DFT results

r2SCAN meta-GGA run on a-InZnO (In:Zn = 1:2), Zn atom (bonded to 4 O; 3.41 Å from the defect) at interstitial H (charge -1; as H on metal; nearest metals Zn at 1.9 Å, In at 1.9 Å, Zn at 1.9 Å, Zn at 3.2 Å and Zn at 3.2 Å) (remark: such values missed their lab check; a learned potential made the glass; usually not the lowest form at this charge; includes a lasting rearrangement of the glass; the sign means little, as η is near 1) finished: QCC C_Q for Zn-67 = 15.9 MHz, asymmetry parameter of the nuclear quadrupole interaction = 0.98
LAK on r2SCAN geometries run on amorphous In-Ga-Zn oxide (In:Ga:Zn = 3:2:1), Zn atom (bonded to 4 O; to 5 O without the defect; 3.66 Å from the defect) at an O vacancy holding one H (charge +1; as H on metal; the missing O was bonded to 1 In, 2 Ga and 1 Zn; nearest metals Ga at 1.8 Å, In at 2.0 Å, Ga at 2.6 Å, Zn at 3.1 Å and Ga at 3.2 Å) (remark: such values missed their lab check; a learned potential made the glass) finished: QCC C_Q for Zn-67 = 16.8 MHz
r2SCAN meta-GGA run on a-GaZnO (Ga:Zn = 1:2), Zn atom (bonded to 4 O at 1.91 to 2.00 Å), pristine, quenched model 3 (remark: such values missed their lab check; a learned potential made the glass) finished: QCC C_Q for Zn-67 = 14.9 MHz, asymmetry parameter of the nuclear quadrupole interaction = 0.52
LAK on r2SCAN geometries run on a-InZnO (In:Zn = 5:1), Zn atom (bonded to 4 O and 1 H; to 4 O without the defect; 1.85 Å from the defect) at interstitial H (charge -1; as H on metal; nearest metals In at 1.8 Å, Zn at 1.9 Å, In at 2.8 Å, Zn at 2.9 Å and In at 2.9 Å) (remark: such values missed their lab check; a learned potential made the glass; usually not the lowest form at this charge) finished: QCC C_Q for Zn-67 = -15.2 MHz
HSE06 on r2SCAN geometries run on a-GaZnO (Ga:Zn = 1:1), Zn atom (bonded to 4 O; 3.32 Å from the defect) at interstitial H (charge -1; as H on metal; nearest metals Ga at 1.6 Å, Zn at 2.1 Å, Ga at 2.9 Å, Zn at 3.0 Å and Zn at 3.3 Å) (remark: such values missed their lab check; a learned potential made the glass; usually not the lowest form at this charge) finished: QCC C_Q for Zn-67 = 9.5 MHz
r2SCAN meta-GGA run on a-GaZnO (Ga:Zn = 1:5), Zn atom (bonded to 4 O; 3.86 Å from the defect) at an O vacancy (charge 0; the missing O was bonded to 1 Ga and 2 Zn; nearest metals Ga at 1.5 Å, Zn at 1.5 Å, Zn at 2.2 Å, Zn at 3.2 Å and Zn at 3.6 Å) (remark: such values missed their lab check; a learned potential made the glass) finished: QCC C_Q for Zn-67 = -20.8 MHz, asymmetry parameter of the nuclear quadrupole interaction = 0.64
LAK on r2SCAN geometries run on a-InZnO (In:Zn = 1:3), Zn atom (bonded to 4 O; 3.27 Å from the defect) at an O vacancy (charge +2; the missing O was bonded to 4 Zn; nearest metals Zn at 1.8 Å, Zn at 1.9 Å, Zn at 2.0 Å, Zn at 2.1 Å and Zn at 3.0 Å) (remark: such values missed their lab check; a learned potential made the glass; the sign means little, as η is near 1) finished: QCC C_Q for Zn-67 = -8.7 MHz
r2SCAN meta-GGA run on amorphous In-Ga-Zn oxide (In:Ga:Zn = 2:1:3), Zn atom (bonded to 4 O; 3.79 Å from the defect) at an O vacancy (charge 0; the missing O was bonded to 1 In, 1 Ga and 2 Zn; nearest metals Zn at 1.6 Å, Zn at 1.6 Å, In at 2.0 Å, Ga at 2.3 Å and Zn at 3.3 Å) (remark: such values missed their lab check; a learned potential made the glass) finished: QCC C_Q for Zn-67 = 19.1 MHz, asymmetry parameter of the nuclear quadrupole interaction = 0.89
HSE06 on r2SCAN geometries run on a-InZnO (In:Zn = 1:5), Zn atom (bonded to 4 O; 3.71 Å from the defect) at interstitial H (charge -1; as H on metal; nearest metals Zn at 1.7 Å, Zn at 1.8 Å, Zn at 2.2 Å, Zn at 2.7 Å and Zn at 2.7 Å) (remark: such values missed their lab check; a learned potential made the glass; usually not the lowest form at this charge) finished: QCC C_Q for Zn-67 = 17.1 MHz
HSE06 on r2SCAN geometries run on a-InZnO (In:Zn = 2:1), Zn atom (bonded to 4 O; 3.01 Å from the defect) at interstitial H (charge -1; as H on metal; nearest metals Zn at 1.6 Å, Zn at 2.2 Å, Zn at 2.7 Å, In at 2.8 Å and Zn at 3.0 Å) (remark: such values missed their lab check; a learned potential made the glass; usually not the lowest form at this charge; includes a lasting rearrangement of the glass) finished: QCC C_Q for Zn-67 = 16.5 MHz
r2SCAN meta-GGA run on a-GaZnO (Ga:Zn = 2:1), Zn atom (bonded to 4 O at 1.94 to 2.00 Å), pristine, quenched model 6 (remark: such values missed their lab check; a learned potential made the glass) finished: QCC C_Q for Zn-67 = 19.7 MHz, asymmetry parameter of the nuclear quadrupole interaction = 0.31
r2SCAN meta-GGA run on amorphous mixed oxide of indium, gallium and zinc in the atomic proportions 1:3:6, Zn atom (bonded to 4 O; 3.40 Å from the defect) at an O vacancy with one H 2.4 Å away (charge -1; as H on metal; the missing O was bonded to 2 In, 1 Ga and 1 Zn; the metals nearest to the vacant site are In at 1.7 Å, Ga at 1.9 Å, Zn at 2.3 Å, In at 2.6 Å and Zn at 3.4 Å) (remark: such values missed their lab check; a learned potential made the glass; it may ionize in a larger cell; metals trap two of the electrons, and in HSE06 such forms are almost never as stable as charge +1) finished: QCC C_Q for Zn-67 = 23.4 MHz, asymmetry parameter of the nuclear quadrupole interaction = 0.35